Compound	System	Functional	Remark	O K-edge absorption intensity at the top of peak 1 of 3 (as a cross section) [Mb]	O K-edge absorption cross section at the 2nd of 3 peaks [Mb]	Oxygen K-edge X-ray absorption cross section at peak 3 of 3 [Mb]
low-density amorphous InGaZnO4 (5.24 g/cm³)	O atom (neighbours Ga at 1.83 Å (which has 4 O), Zn at 1.99 Å (4 O), In at 2.04 Å (5 O)), quench 7, defect-free, rearranged to lower energy, 1 eV broadening, energies calibrated to expt. ZnO peak	r2SCAN with half a core hole	not checked against measurements; a learned potential made the glass	0.97	0.89	0.90